With r2SCAN+rVV10, we obtain for one C atom on free-standing graphene with a divacancy whose 4 rim atoms are replaced by N (remark: not checked against measurements; roughly relaxed, and needn't be a minimum or a saddle) an energy of the atom held in the neck of the largest channel, relative to the free atom of -3.68 eV. Calculations on the reaction B2H6(g) → BH3* + BH3(g) (dissociative adsorption; one BH3 stays on the B atom) at the two atoms of one dimer (bare Ge and bare B) on H-terminated Ge(001)-(2×1) except at the reaction site (2.56 nm² cell) with RPBE//r2SCAN+rVV10 (remark: not checked against measurements) yield an energy change on going from the separated reactants to the separated products of 0.31 eV. Calculations on Si-C bond rupture in the Si(OH)3-CF3 model cluster by acid hydrolysis with H3O⁺(aq), representing a pristine or plasma-processed low-k film (3 further explicit waters, etchant at 1 mol/L, associative path) with PBE0-D3(BJ)/SMD//B3LYP-D4 (remark: this method missed its lab check; the change with temperature is unreliable; probably too high, as the hydronium must stay beside the bond) yield a per-bond log10 TST rate (rate in s⁻¹) for 1 M etchant at T = 80 °C of -11.7 and a per-bond log10 TST rate (rate in s⁻¹) for 1 M etchant at T = 160 °C of -9.3. Calculations on Ir in place of one Si atom in the top plane of the Si-terminated TaSi2(10-12) surface (Ir relaxes off the site) with BEEF-vdW on rescaled rev-vdW-DF2 geometries (remark: the same calculation in rev-vdW-DF2 missed its lab check on pure metals) yield a formation energy of substitutional Ir on the Si site (referenced to the elemental solids) of 1.30 eV and a solute segregation energy (zero at the corresponding site 4.2 Å deep, negative where this site is more stable) of 0.04 eV. With r²SCAN, we obtain for an O atom (neighbours Ga at 1.89 Å (which has 4 O), In at 2.25 Å (6 O), In at 2.26 Å (6 O), In at 2.36 Å (6 O)) in amorphous In-Ga oxide (In:Ga = 2:1) (defect-free, quenched sample 8) (remark: not checked against measurements; a learned potential made the glass) an initial-state O 1s core-level binding energy shift relative to the O average in the defect-free film of 0.12 eV. Calculations on the V_O-V_O associate in α-Al2O3 (net spin 1 μB at charge +1 and 0 μB at charge 0) with HISS yield a total mass-weighted distortion ΔQ (+1/0) of 1.60 amu^½ Å and a largest single-atom relaxation between charge states +1 and 0 of 0.15 Å. With rev-vdW-DF2, we obtain for an ordered monolayer of the phosphonic acid C10H6F17O3P (R-PO(OH)2 → RPO3H* + H*, R = 1H,1H,2H,2H-perfluorodecyl, H* on a surface anion) on bare tetragonal SrTiO3(001), SrO-ended (1.65 molecules per nm², 1 per cell) (remark: this kind of calculation missed its lab check; such changes were mostly too negative; protons moved, so the layer isn't quite the equation's product) a vacuum level shift ΔE_vac on coating, excluding band bending of 2.16 eV. With r2SCAN+rVV10, we obtain for antipolar o-ZrO2 (Pbca) with 12.5% Al cation substitution compensated by 3.12% vacancies on the O sublattice (clamped to the polar phase's (111) plane at -2% biaxial strain, in its own lowest orientation, one quasi-random Zr28Al4O62 cell) a cell volume per cation of 32.28 Å^3 and a (σ_xx + σ_yy)/2 with z along the plane normal, tensile positive of -6.4 GPa.